Simulation summary

| Crystal | System | Functional | Remark | Reaction energy (from the separated reactants to the adsorbed products) [eV] | Reaction energy (from the separated reactants to the separated products) [eV] |
|---|---|---|---|---|---|
| pristine amorphous HfO2 | reaction [C6H6N]* + Ru(tmm)(CO)3 → [C6H6N]Ru(tmm)(CO)2* + CO (Ru(tmm)(CO)3 = tricarbonyl(trimethylenemethane)ruthenium) at a full inhibitor layer of aniline (bound by aniline → C6H6N* + H*; 1.7 per nm²), surface cell area 1.19 nm² | optB88-vdW//r²SCAN+rVV10 | not checked against measurements; one patch of a glass that a learned potential made | 0.87 | 0.83 |